| Formula | Symmetry | Case | Method | Remark | Result |
|---|---|---|---|---|---|
| alpha-quartz SiO₂ | - | copper–carbon defect pair (Cuᵢ–C_O), spin-polarized, total moment 1 μB at charge state -2 and 0 μB at charge state -3, not the lowest-energy structure but a metastable one at charge state -2 | DD-r2SCAN | one charge is never the lowest (negative U); an unsure charge correction | (2-/3-) CTL above the VBM 7.67 eV; (2-/3-) CTL below the CBM 2.91 eV |
| amorphous InGaZnO₄ generated with a cooling rate of 3 K/ps | - | O atom (bonded to 1 Ga and 3 Zn; 2.79 Å from the defect) at an O vacancy with one H 4.4 Å away (charge +1; as H on metal; the missing O was bonded to 2 Ga and 1 Zn; the metals nearest to the vacant site are Ga at 1.8 Å, Ga at 2.0 Å, Zn at 2.7 Å, Zn at 2.9 Å and Zn at 3.2 Å) | DFT-r2SCAN | such values missed their lab check; a learned potential made the glass | ¹⁷O quadrupolar coupling constant C_Q 2.54 MHz; electric-field-gradient (EFG) asymmetry η 0.67 |
| Sr- and Ta-codoped o-HfO₂ (Pca2₁), Sr at 6.25% and Ta at 12.5% of the cation sublattice | - | unstressed, disorder represented by a single Hf₂₆Ta₄Sr₂O₆₄ quasirandom cell | r2SCAN+rVV10 | not checked against measurements | one third of the trace of the optical dielectric tensor 4.79 |
| bilayer of GaSe-type GaInSe2 (Se-Ga-In-Se from the bottom) in AbbA CbbC stacking | - | atomic planes listed from the bottom, A/B/C for anions and a/b/c for cations | r2SCAN+rVV10 | - | spacing of the atomic planes bounding the van der Waals gap 3.196 angstrom; ω_LBM (rigid layers) 22.3 1/cm |
| amorphous gallium zinc oxide with an atomic Ga:Zn ratio of 1:2 | - | O atom (bonded to 2 Ga and 1 Zn; 2.82 Å from the defect) at an O vacancy (charge 0; the missing O was bonded to 1 Ga and 3 Zn; nearest metals Ga at 1.4 Å, Zn at 1.6 Å, Zn at 2.2 Å, Zn at 2.3 Å and Zn at 3.2 Å) | DFT-r2SCAN | such values missed their lab check; a learned potential made the glass | ¹⁷O quadrupolar coupling constant C_Q 4.60 MHz; electric-field-gradient (EFG) asymmetry η 0.55 |
| amorphous In-Ga-Zn-O (In:Ga:Zn = 2:1:1) | - | In atom (neighbours O at 2.02, 2.07, 2.08 and 2.27 Å; H at 2.44 Å; nearest metal Zn at 2.97 Å; 2.26 Å from the defect) at an O vacancy with one H 2.0 Å away (charge 0; as H on metal; the missing O was bonded to 1 In, 1 Ga and 1 Zn; the metals nearest to the vacant site are Ga at 1.7 Å, In at 2.3 Å, Zn at 2.6 Å, Zn at 2.9 Å and Ga at 3.4 Å) | LAK on r2SCAN geometries | not checked against measurements; a learned potential made the glass; the isotropic part lacks core polarization; this form is never the stable one in HSE06 | ¹¹⁵In Fermi contact hyperfine coupling 40.0 MHz; ¹¹⁵In HFCC (smallest-magnitude principal component) 17.0 MHz; principal ¹¹⁵In hyperfine coupling constant of intermediate magnitude 20.0 MHz; A_max(¹¹⁵In) (hyperfine principal value of largest magnitude) 83.0 MHz |
| (V_O + 2H) defect near the interface of amorphous HfO₂ with a WS₂ monolayer | - | distance from interface 1 into the amorphous HfO₂: 1.1 Å | HSE06+D3(BJ) | one site in one model; the defect moves or rebonds away from this site; a lower structure may be missing; not checked against measurements | binding energy (positive if bound) relative to 2 separate atoms of interstitial H 5.6 Å into the amorphous HfO2 (Fermi level at the CBM of monolayer WS2) -0.22 eV |
| wurtzite ZnO | - | sulfur–silver defect pair (S_O–Ag_Zn), charge 0, nearly C3v symmetry, local vibrational mode: the 2nd highest of 3, in a phonon gap | DFT-r2SCAN | - | fraction of the mode's kinetic energy localized on the defect's S atom 0.74; higher of the kinetic energy distribution (KED) fractions for the 2 zinc atoms 2.26 Å from the defect's sulfur 0.11; kinetic energy fraction of the mode localized on the smaller contributor of the 2 Zn neighbors at 2.26 Å from the defect S 0.10; polar angle θ of the displacement relative to c (defect S) 85 degrees |
| aminated m-HfO₂(001) surface with bridging NH₂ and bridging OH coverages of 3.8 and 3.8 nm⁻², respectively | - | F atom (in F2N; bonded to N; F-N 1.44 Å) of reacted NF3 (split into F2N (on N) and F (on Hf)), surface concentration Γ = 0.95 nm⁻² | r2SCAN ΔSCF on r2SCAN+rVV10 geometries | not checked against measurements; the surface is metastable, as it has a lower form; other products may be lower | F 1s CLS in the initial-state approximation, relative to F bonded to N in isolated NF₃ molecules -1.53 eV |
| reactant complex of the gas-phase oxidative addition Rh(hfac)(CO) + SiH2Cl2 → Rh(SiH2Cl)(hfac)Cl(CO) | - | singlet; hfac: hexafluoroacetylacetonate | ωB97X-D3(BJ) | - | molar entropy at 298 K and 1 bar referenced to the isolated reactants -174.2 J/(mol K); net charge of the first reactant fragment from Hirshfeld population analysis -0.12 e |
| Si₃N₄/Al₀.₂₅Ga₀.₇₅N system (polar Al₀.₂₅Ga₀.₇₅N orientations) | - | Al atom (bonded to 3 N at 1.86 to 1.90 Å and 1 Se at 2.38 Å; bonded to the added Se; 1.0 Å into the Al0.25Ga0.75N from the interface at the metal face (0001) of Al0.25Ga0.75N) at an N dangling bond (backed by two Si and one Al) with Se in place of the N (charge +2; 1.4 Å into the amorphous Si3N4 from the interface at the metal face (0001) of Al0.25Ga0.75N) in a stack | PBEsol ΔSCF on HSE06 geometries | atoms' shifts narrowly missed their lab check; one small model of the interface; includes a wider rearrangement of the stack; its carriers may lie in a trap of the stack's own; a bond of the stack has broken; the frozen core made Al's shifts 12% off in test molecules | Al 2p core-level shift relative to the mean binding energy inside defect-free Al₀.₂₅Ga₀.₇₅N 0.72 eV; initial-state contribution to the Al 2p core-level shift relative to the mean line position inside defect-free Al₀.₂₅Ga₀.₇₅N 0.87 eV; core-hole screening term in the aluminum 2p photoemission shift from the mean line inside the Al₀.₂₅Ga₀.₇₅N before the defect is introduced -0.15 eV |
| the reaction Ir(EtCp)(chd)* → Ir(chd)* + (EtCp)* on Ir(111) precovered with 5.0 O per nm² | - | 1.61 nm² cell, chd: 1,3-cyclohexadiene | harmonic transition-state theory on RPBE//rev-vdW-DF2 | any barrier to entering the layer is left out; DFT didn't follow the whole path; may be too fast, as any rise to the separated fragments isn't counted | log₁₀ of the reaction probability per gas-surface collision at 300 °C, without blocking by the layer -23.8 |
| gas-phase ion-pair formation e⁻ + FeCp2 → FeCp⁺ + Cp⁻ + e⁻ | - | - | CCSD(T)//ωB97X-D3(BJ) | not checked against measurements; some of this molecule's thresholds have a large triples correction | thermochemical reaction threshold ΔE(0 K) 9.88 eV |
| O vacancy with 2 N in place of 2 O beside it near the interface of amorphous HfO₂ on amorphous In₂O₃ | - | distance from interface 1 into the amorphous HfO₂: 0.0 Å | DFT-r2SCAN | one site in one model; one charge is only metastable; involves a charge at which two N have bonded as N2 or its anion; the defect moves or rebonds away from this site; includes a wider rearrangement of the stack; the same calculation in HSE06 missed its lab check | thermodynamic transition level ε(+3/+2) relative to the valence band maximum of amorphous In₂O₃ 1.62 eV; thermodynamic transition level ε(+2/+1) relative to the valence band maximum of amorphous In₂O₃ 2.14 eV; thermodynamic transition level ε(+2/0) relative to the valence band maximum of amorphous In₂O₃ 1.70 eV |
| initially bare α-Al2O3(0001), after replacing 5.1 O per nm² by S | - | reaction O(surface) + 1/2 S2(g) → S(surface) + 1/2 O2(g), A = 1.37 nm² per surface cell | HSE06//r2SCAN+rVV10 | not checked against measurements; a rebuilt layer, which a real surface needn't reach | average reaction energy from zero to this coverage 2.21 eV |
| (111) surface of germanium with every outermost atom terminated by a single hydrogen atom | - | etch step (*Ge)GeF3 → *GeF + GeF2(g) (GeF2 leaving), 1.25 nm² slab model | HSE06-D3(BJ)//r2SCAN+rVV10 | its k-points omit Γ, so the gap may be too wide | calculated pre-reaction bandgap of the thin slab with surface states 1.82 eV; HOMO level of the slab before the etch step (E_vac = 0) -5.75 eV; slab LUMO energy vs. vacuum before the reaction step -3.93 eV; calculated energy gap Eg of the thin slab with its surface states at the transition state 1.58 eV; calculated Eg (thin slab with surface states, after the step, any gaseous product desorbed) 1.81 eV; highest occupied eigenvalue of the reacted slab, referenced to the vacuum level, with no gas-phase products present -5.17 eV |
| Ti | P6₃/mmc | lithium interstitial | optB86b-vdW on r2SCAN geometries | not checked against measurements | heat of solution of Li from bulk lithium 2.74 eV |
| amorphous indium zinc oxide with an atomic In:Zn ratio of 2:1 | - | In atom (bonded to 5 O; 3.98 Å from the defect) at an O vacancy with one H 3.7 Å away (charge -1; as H on metal; the missing O was bonded to 1 In and 2 Zn; the metals nearest to the vacant site are Zn at 1.7 Å, In at 1.8 Å, Zn at 1.8 Å, Zn at 3.0 Å and In at 3.4 Å) | LAK on r2SCAN geometries | such values missed their lab check, which had only other elements; a learned potential made the glass; it may ionize in a larger cell; metals trap two of the electrons, and in HSE06 such forms are almost never as stable as charge +1 | ¹¹⁵In C_Q -110 MHz |
| Si(110), with one H on each top Si atom | - | one impact of a neutral 25 eV Ar atom, incident along the normal, aimed at a point 0.1 Å from the highest Si atom, on a line that passes 0.91 Å from H 1.2 Å above the top and 0.10 Å from Si at the top, slab at 0 K | DFT-r2SCAN | not checked against measurements; one trajectory, not a mean | reaction energy for initial slab + free projectile → relaxed slab + outgoing species at rest 4.61 eV |
| reaction of SnCl₂F₂ with HF to form SnClF₃ and HCl in the gas phase | - | - | ωB97M-V//ωB97X-D3(BJ) | - | reaction enthalpy ΔHr (298 K) 33.6 kJ/mol; ΔG_rxn (100 °C, 1 bar) 33.6 kJ/mol; ΔG_rxn (200 °C, 1 bar) 33.5 kJ/mol; ΔG_rxn (300 °C, 1 bar) 33.4 kJ/mol; ΔG_rxn (400 °C, 1 bar) 33.4 kJ/mol |
| free-standing (001) slab of polar orthorhombic (Pca21) HfO₂ with 6 cation layers | - | polar axis c, 1×2 cell, with 2 × (OH⁻ added on the positive face and H⁺ added on the negative face), doped with 1 Y for Hf and 1 interstitial H per 52 Å² cell, dopants in the middle layers | r2SCAN on r2SCAN+rVV10 geometries | not checked against measurements; includes a rearrangement of a face | E_sol relative to bixbyite Y₂O₃ and H₂O (taken up) and monoclinic HfO₂ (given off) -0.164 eV per Y |
| amorphous In-Ga-Zn-O (In:Ga:Zn = 4:1:1) | - | In atom (neighbours O at 2.05, 2.07, 2.16, 2.19 and 2.29 Å; nearest metal In at 3.16 Å; 1.97 Å from the defect) at an O vacancy (charge +2; the missing O was bonded to 4 In; nearest metals In at 2.0 Å, In at 2.3 Å, In at 2.5 Å, In at 2.6 Å and In at 3.1 Å) | HSE06 on r2SCAN geometries | such values missed their lab check, which had only other elements; a learned potential made the glass; includes a lasting rearrangement of the glass | ¹¹⁵In C_Q -231 MHz; electric-field-gradient (EFG) asymmetry η 0.28 |
| gas-phase dissociation CoCp(CO)(OH2) → Co(CO)(OH2) + Cp | - | - | PBE0-D3(BJ)//ωB97X-D3(BJ) | not checked against measurements; a ground state's spin is unsure | bond dissociation energy at 0 K 3.04 eV |
| TiSi2 | Cmcm | Bi migration by the vacancy mechanism, on Si's site, paired with a vacancy of Si, axes a < c < b | DFT-r2SCAN | - | QTAIM charge of Bi in the ground-state configuration -0.73 e; μ(Bi) in the lowest-energy state 0 μ_B; defect-induced volume change upon relaxation, lowest-energy state 10.2 Å^3; shortest Bi–Si interatomic distance in the most stable configuration 2.63 angstrom; shortest Bi–Ti interatomic distance in the most stable configuration 2.65 angstrom |